DFT results

[DFT-HSE06] GeOTi₂ (R3m, #160): electronic density of states near the Fermi level (within about 0.2 eV) = 0.425 states/eV per atom, mean Fermi speed = 3.527 10⁵ m/s
[r2SCAN+rVV10] LaV2CoIr (Cmcm), on the lattice of LaTi2CoIr: electronic density of states near the Fermi level (within about 0.2 eV) = 0.789 states/eV per atom